Simulation summary

GGA-PBEsol predicts that Lu4As3Se in Cmmm has a calculated band gap of 0.00 eV.

fully quasi-harmonic phonons in HSE06 (with r²SCAN's k-mesh correction) gives wurtzite-derived ZnSiN2 a mean linear thermal expansion at 300 K in the full quasi-harmonic approximation by HSE06 of 4.1 10⁻⁶/K.

HSE gives PdTa2O6 in Immm a calculated band gap of 2.12 eV.

r²SCAN+U gives Er2VO5 in Pnma an energy of formation of -3.53 eV/atom.